trigonal platinum disulfide (PtS₂) [P-3m1], free-standing 2D crystal, 1L
functional: PBE+D3(BJ)
valence band maximum below the vacuum level: 6.34 eV

SrCu2Sb2 [P4/nmm], (100) surface, 4.5 Å film
functional: r²SCAN
surface energy γ: 0.59 J m-2